{"compound": "WMoRu3Ag3", "space_group": "Amm2", "method": "r²SCAN", "D(E) averaged from about 0.2 eV below to about 0.2 eV above EF [states/eV per atom]": 0.572}